According to r²SCAN, Ga2MgBaSi in Imm2, no. 44 has a reflectivity for light of wavelength 450 nm of 58 %, a reflectivity for light of wavelength 550 nm of 51 %, a reflectivity for light of wavelength 633 nm of 51 % and a reflectivity for light of wavelength 650 nm of 51 %.
According to r²SCAN, Ga2Zn2Au4Sc3 in P-3m1, no. 164 has a reflectivity for light of wavelength 450 nm of 51 %, a reflectivity for light of wavelength 550 nm of 57 %, a reflectivity for light of wavelength 633 nm of 55 % and a reflectivity for light of wavelength 650 nm of 55 %.